First-principles data

w-boron nitride by PBE+D3(BJ) → calculated energy gap 5.2 eV; vs measured: BN (hexagonal (h-BN), P63/mmc): band gap 5.8 eV (reflection)
AgCuSn2 (Pnnm, No. 58) by GGA-PBE → volume per atom 22 Å3/atom
ZnB4Ge (Pmmm), at 6 GPa by DFT-LDA → electronic density of states near the Fermi level (within about 0.2 eV) 0.186 states/eV per atom
GdFe2Si2 (I4/mmm, No. 139), with the lattice vectors of GdRu2Si2 by GGA-PBEsol → average nearest-neighbor distance 2.483 Å, mean distance d_avg of the 4 nearest atoms from the Fe site 2.313 Å
B2NAs (P3m1, No. 156) by PET-OMat-S (machine-learned potential) → E_form 0.2 eV per atom
Fe2CoNiB4 (Pm, No. 6) by r²SCAN (remark: doubtful) → electronic density of states near the Fermi level (within about 0.2 eV) 0.434 states/eV per atom, spin polarization P close to the Fermi level -2.05 %, maximum spin magnetic moment on a single atom 1.736 μ_B
PbFCl-type BaFI, ε_[100] = +1.6%, uniaxial by PBEsol+D3(BJ) (remark: doubtful) → m_h* (harmonic average over directions) 0.883 m₀
In2NP (P-4m2, No. 115) by GGA-PBEsol → ρ 5.694 g/cm3, average nearest-neighbor distance 2.294 Å, cell parameter a 3.845 Å, unit cell dimension c 5.416 Å, mean distance d_avg of the 4 nearest atoms from the In site 2.359 Å